With r2SCAN+rVV10, we obtain for cubic Te2V (Pa-3) a mass per unit volume of 6.61 g/cm^3 and a cohesive energy per atom of 3.86 eV per atom.
Calculations on tetragonal CaFeMnN4Nb (P-42_1m) with hybrid DFT (HSE06) yield a calculated band gap E_g of 0.3 eV.
With the RPA on the bulk modulus (on r2SCAN's orbitals), we obtain for tetragonal ordered RhPdCd0.5Zn1.5 (P4/mmm) a bulk modulus K calculated within the RPA of 166 GPa.
With r2SCAN+U+rVV10, we obtain for triclinic CoF6Sb (P-1) a formation energy of -2.4 eV per atom.
With r2SCAN+rVV10, we obtain for ScVWO7 (P-1) a cell volume per atom of 13 Å³/atom.
Calculations on Pt2GaB2 (P-1) with DFT (r2SCAN) yield a net magnetization of 0.0 μB per atom.
With PET-MAD, harmonic, on a structure that the potential relaxed and DFT didn't, we obtain for monoclinic Au4Bi2S (Pm) a lowest Γ-point optical phonon frequency from a machine-learned potential (negative if imaginary) of -5 cm⁻¹, a highest zone-centre mode wavenumber from an ML force field neglecting LO/TO splitting of 270 cm⁻¹, a phonon ω_min over cell-doubling q (ML potential, < 0 if imaginary) of -5 cm⁻¹ and a highest phonon wavenumber calculated with a machine-learning force field of 270 cm⁻¹.
With DFT (r2SCAN), we obtain for tetragonal BrF4Li (P4/nmm) a cell volume per atom of 17 Å³/atom.